{"formula": "Pd3PtCu4", "sg": "P4/mmm, no. 123", "xc": "r2SCAN", "average Pd Bader charge [e]": -0.25, "average Pt Bader charge [e]": -0.42, "average Cu Bader charge [e]": 0.30}
{"formula": "Rb2CeAcTe4", "sg": "P2/m, no. 10", "xc": "r²SCAN+rVV10", "average Rb Bader charge [e]": 0.78, "average Ce Bader charge [e]": 1.74, "average Ac Bader charge [e]": 1.92, "average Te Bader charge [e]": -1.31}
{"formula": "Y2Mn2Ge2C", "sg": "C2/m", "xc": "r2SCAN", "average Y Bader charge [e]": 1.74, "average Mn Bader charge [e]": 0.46, "average Ge Bader charge [e]": -1.28, "average C Bader charge [e]": -1.84}
{"formula": "(SCl3)(AsF6)", "sg": "P212121, no. 19", "xc": "r²SCAN+rVV10", "average As Bader charge [e]": 3.26, "average S Bader charge [e]": 1.07, "average Cl Bader charge [e]": -0.05, "average F Bader charge [e]": -0.70}